DFT results

Compound & Space group & Case & Theory & Result \\
\hline
ordered YMg$_{0.5}$Zn$_{3.5}$ & No. 115 & - & r²SCAN & optical reflectivity R at 450 nm 47 %; optical reflectivity R at 550 nm 52 %; optical reflectivity R at 633 nm 58 %; optical reflectivity R at 650 nm 59 % \\
Pd$_2$CuZn & No. 123 & - & r²SCAN & per-atom electron population of the occupied Pd(4d) states 9.5; mean energy of the filled palladium 4d states measured from the Fermi level -3.09 eV; per-atom electron population of the occupied Cu(3d) states 9.8; mean energy of the filled copper 3d states measured from the Fermi level -2.22 eV; per-atom electron population of the occupied Zn(3d) states 10; mean energy of the filled zinc 3d states measured from the Fermi level -7.36 eV \\
RbKSnSe2S & P-1 & - & r2SCAN+SOC & spin-orbit-induced spin splitting in the valence band 0.00 meV; valence-band spin-splitting coefficient α 0.00 eV Å; conduction band spin-splitting energy 0.00 meV; linear spin-splitting coefficient of the conduction band 0.00 eV Å \\
C$_{14}$H$_{11}$NO$_2$ & No. 2 & - & r2SCAN+rVV10 & incompressibility 14 GPa \\
EuFeP2O7 & P-1 & - & r2SCAN+U & electron band mass 17.00 m0 \\
NiIrZn & No. 107 & - & r²SCAN & magnitude of m$_s$(Ni) with SOC 0.60 Bohr magnetons; magnitude of m$_s$(Ir) with SOC 0.53 Bohr magnetons \\
MnCr$_2$V$_3$(PO$_4$)$_6$ & No. 1 & - & r2SCAN+U shifted to the HSE06 gap & index of refraction at 45° to the b-axis for a wavelength of 589 nm 1.72; n (λ = 589 nm, E at 48° to a) 1.75; refractive index at 589 nm at 25° to the c axis 1.86 \\
Ag$_5$Cl$_5$F$_2$ & No. 12 & - & r²SCAN & C$_{46}$ 4.5 GPa \\
YRhPt4 & Cmmm & - & r²SCAN & C$_{11}$ 318 GPa; C$_{12}$ 152 GPa; C$_{13}$ 135 GPa; C$_{22}$ 311 GPa; C$_{23}$ 129 GPa; C$_{33}$ 401 GPa \\
KGd$_2$AgSe$_4$ & No. 63 & - & r2SCAN+rVV10 & E$_{form}$ -1.70 eV per atom \\
ThCr2Si2-type BaRu$_2$As$_2$ & - & - & r²SCAN & magnitude of the Ru quadrupole coupling constant 48.9 MHz; highest zero-field quadrupole resonance frequency of the Ru nuclei 14.7 MHz; EFG tensor eigenvalue V$_{zz}$ for As -1.92 ×10²¹ V/m²; electric field gradient asymmetry η at the arsenic nucleus 0.00; magnitude of the As quadrupole coupling constant 14.4 MHz; highest zero-field quadrupole resonance frequency of the As nuclei 7.21 MHz \\
C$_{11}$H$_{14}$AuCl$_4$NOS & No. 2 & - & r2SCAN+rVV10 & per-atom electron population of the occupied C(2p) states 2.8; occupied C 2p band center relative to the valence band maximum -4.43 eV; per-atom electron population of the occupied O(2p) states 4.4; occupied O 2p band center relative to the valence band maximum -3.15 eV; per-atom electron population of the occupied S(3p) states 3.6; occupied S 3p band center relative to the valence band maximum -3.71 eV \\
CaNiIn$_4$ & No. 51 & - & r²SCAN & nearest-neighbour Ni–In distance 2.54 Å; nearest-neighbour Ca–Ni distance 3.08 Å \\
CsPaH$_2$Br$_8$ & No. 2 & - & r2SCAN+rVV10 & splitting of the top two valence bands 0.01 eV \\
Lu$_3$AlO$_6$ & No. 148 & - & r²SCAN & C$_{15}$ 15.6 GPa \\
Mn$_3$IrSi & No. 198 & - & r²SCAN & C$_{11}$ 243 GPa; C$_{12}$ 98.4 GPa; C$_{44}$ 85.2 GPa \\
barium bromapatite (Ba$_5$(PO$_4$)$_3$Br) & - & - & r²SCAN & pressure coefficient of the band gap dE_g/dP 64.0 meV/GPa; calculated volume deformation potential of the band gap a$_V$ -4.09 eV; calculated V(∂E$_g$^dir/∂V) -4.28 eV; bulk modulus 64.0 GPa \\
Rb2GeBr2F4 & I4/mmm & - & r2SCAN+rVV10 & magnitude of the Ge quadrupole coupling constant 29.0 MHz; highest zero-field quadrupole resonance frequency of the Ge nuclei 4.83 MHz; EFG tensor eigenvalue V$_{zz}$ for Br 32.4 ×10²¹ V/m²; electric field gradient asymmetry η at the bromine nucleus 0.00; magnitude of the Br quadrupole coupling constant 242 MHz; highest zero-field quadrupole resonance frequency of the Br nuclei 121 MHz \\
Ag$_3$Cd$_4$F$_{12}$ & No. 204 & - & r²SCAN & T$_C$ 3.9 K; mean-field ordering temperature 4.6 K; θ$_{CW}$ 4.6 K; magnon energy bandwidth 9.6 meV \\
LiCa2SiN3 & P21/c & - & r2SCAN shifted to the HSE06 gap & refractive index at 589 nm at 14° to the c axis 2.19; n (λ = 589 nm, E at 20° to a) 2.21; index of refraction along b at a wavelength of 589 nm 2.21 \\
ZrPdZn4 & P6/mmm & - & r²SCAN & interband contribution to ε$_2$ at 0.5 eV 64; interband contribution to ε$_2$ at 0.75 eV 65; interband contribution to ε$_2$ at 1 eV 38; interband contribution to ε$_2$ at 1.25 eV 19; interband contribution to ε$_2$ at 1.5 eV 14; interband contribution to ε$_2$ at 2 eV 15 \\
SeOF$_2$ (selenium oxydifluoride) & No. 4 & - & r2SCAN+rVV10 shifted to the HSE06 gap & refractive index at 589 nm at 35° to the c axis 1.81; index of refraction along b at a wavelength of 589 nm 1.84; n (λ = 589 nm, E at 22° to a) 1.84 \\
La$_2$Pd$_3$Ga$_4$Sn & No. 115 & - & r²SCAN & real relative permittivity (n² − k²) at 633 nm -3.1; imaginary part of the dielectric constant at a wavelength of 633 nm 19 \\
GaUBr6 & C2/m & - & r2SCAN+rVV10 & magnitude of m$_s$(U) with SOC 1.16 Bohr magnetons \\
BaLaMn2S5 & P4/mmm & - & r²SCAN & average volume per atom 23.0 Å3/atom \\
Ce5CuSn3 & P63/mcm & - & r²SCAN & calculated band-gap energy 0.00 eV \\
Au7P10I & P-31m & - & r²SCAN & C$_{11}$ 151 GPa; C$_{12}$ 48.8 GPa; C$_{13}$ 47.6 GPa; C$_{33}$ 268 GPa; C$_{44}$ 21.7 GPa; C$_{15}$ 4.6 GPa \\
Ca8PtZn2 & C2/m & - & r²SCAN & average volume per atom 30.7 Å3/atom \\
MgSb$_2$F$_{12}$ (magnesium hexafluoroantimonate) & No. 2 & 121Sb Mössbauer spectroscopy & r2SCAN+rVV10 & Sb Mössbauer isomer shift with respect to InSb 9.92 mm/s; nuclear quadrupole coupling constant of antimony -2.33 mm/s; EFG tensor eigenvalue V$_{zz}$ for Sb 5.31 ×10²¹ V/m²; electric field gradient asymmetry η at the antimony nucleus 0.22 \\
ScHfIn$_2$ & No. 123 & - & r²SCAN & volume scaling exponent of the magnetic moment 0.83; bulk modulus 87.3 GPa \\
Li$_2$ThSnS$_4$ & No. 10 & - & HSE06 & calculated minimum direct energy gap 1.74 eV; calculated band gap with SOC 1.55 eV; calculated direct band gap with SOC 1.74 eV \\
W$_2$MoSe$_4$S$_2$ & No. 156 & - & r2SCAN+rVV10 & per-atom electron population of the occupied W(5d) states 5.0; occupied W 5d band center relative to the valence band maximum -3.05 eV; per-atom electron population of the occupied Mo(4d) states 5.1; occupied Mo 4d band center relative to the valence band maximum -3.87 eV; per-atom electron population of the occupied Se(4p) states 4.2; occupied Se 4p band center relative to the valence band maximum -3.59 eV \\